Computed values

Within r2SCAN, a neutral C vacancy in Nb2C [Pnma] (C-rich) is found to have a ΔEf without atomic relaxation of 3.34 eV and a change in total magnetic moment of 0.0 μ_B.
A neutral Y vacancy in YCoC2 [Amm2] (Y-rich) was studied in r2SCAN, where its ΔEf without atomic relaxation equals 5.23 eV and its change in total magnetic moment equals 0.0 μ_B.
Within r2SCAN+rVV10, a neutral Bi vacancy in K4Ho3BiTe8 [R-3m] (Bi-rich) is found to have a ΔEf without atomic relaxation of 3.93 eV and a change in total magnetic moment excluding 4f moments of 1 μ_B.
Within r2SCAN, a neutral N monovacancy in tetragonal CaGeN2 [I-42d] (in the nitrogen-rich limit) is found to have a ΔEf without atomic relaxation of 3.38 eV and a change in total magnetic moment of 1 μ_B.